First-principles data

PET-OMat-S (machine-learned potential) predicts that LuRu in Pm-3m, No. 221 (in the unit cell of ScRu) has a bulk modulus K of 195 GPa.
GGA-PBEsol predicts that Sc4FePd2Zn in R-3m, No. 166 has a bulk modulus K of 113 GPa.
HSE gives Ti4Ge3O in Cmmm, No. 65 a bulk modulus K of 126 GPa.
PET-OMat-S (machine-learned potential) gives MnCoZn2 in I4/mmm a bulk modulus K of 120 GPa.
GGA-PBEsol predicts that SrPt2O6 in P-31m, No. 162 has a bulk modulus K of 98 GPa.
BEEF-vdW predicts that ZrHfSnSe6 in P3m1, No. 156 has a bulk modulus K of 21 GPa.
vdW-DF-cx predicts that CdZn2S2Se in R3m, No. 160 has a bulk modulus K of 63 GPa.
GGA-PBEsol predicts that Ga3AlNP3 in Amm2 has a bulk modulus K of 98 GPa.
GGA-PBEsol predicts that Co2IrNi in P4/mmm, No. 123 has a bulk modulus K of 243 GPa.
MACE-MPA-0 (machine-learned potential) gives HfNbAg in I4mm (on the lattice of HfZrAg) a bulk modulus K of 75 GPa.
GGA-PBEsol gives Hf4Ru5Li in P4/mmm, No. 123 (in the unit cell of Hf4Ru5Zn) a bulk modulus K of 175 GPa.
GGA-PBEsol gives ZrHf2S in Cmcm, No. 63 a bulk modulus K of 137 GPa.
r²SCAN predicts that LiScRhPt in F-43m, No. 216 (in the unit cell of MgScRhPt) has a bulk modulus K of 94 GPa.
EAM (force field) gives CoPd2Cu4 in R3m, No. 160 a bulk modulus K of 145 GPa.
PET-OMat-S (machine-learned potential) gives TaRh in P4/mmm, No. 123 a bulk modulus K of 226 GPa.
r²SCAN gives ordered Mg0.25Zn0.75Se in P-43m, No. 215 a bulk modulus K of 61 GPa.
WC predicts that Sr6CSeCl6 in P4/mmm, No. 123 has a bulk modulus K of 38 GPa.
PET-MAD-S 1.6 (machine-learned potential) predicts that SrPd2Si2 in P4/nmm, No. 129 has a bulk modulus K of 98 GPa.
PET-OMat-S (machine-learned potential) gives CoAgSn6 in R-3, No. 148 a bulk modulus K of 50 GPa.
r²SCAN gives Sr2BiI in R-3m, No. 166 a bulk modulus K of 23 GPa.
PET-OMat-S (machine-learned potential) predicts that ordered Zn0.2Mg0.8Se0.2Te0.8 in Imm2, No. 44 has a bulk modulus K of 38 GPa.
GGA-PBEsol predicts that CdZn2S3 in P3m1, No. 156 has a bulk modulus K of 71 GPa.
r²SCAN gives Na2Zn2AsP in P-4m2 a bulk modulus K of 52 GPa.
MACE-MPA-0 (machine-learned potential) predicts that Ca2MgS3 in P-3m1 has a bulk modulus K of 61 GPa.